Si2As2O in Cmc21, -1.5% biaxial strain in the (100) plane by PET-OMat-S (machine-learned potential) -> strain energy 1.237 meV per atom, half-trace of the in-plane stress tensor (compression negative) -0.731 GPa
Sr3V2O8 in R-3m, -1.2% uniaxial strain along [0001] by GGA-PBEsol -> average electron effective mass 1.99 m_0
MgSe₃Zn₂ in Imm2, no. 44, +3% uniaxial strain along [001] by GGA-PBEsol -> average electron effective mass 0.12 m_0
ScGaN2 in R-3m, on the lattice of ScAlN2 by GGA-PBEsol -> lowest optical-branch frequency at the BZ center (negative for an imaginary mode) 157.3 cm⁻¹, orientationally averaged electronic relative permittivity εr,∞ 8.747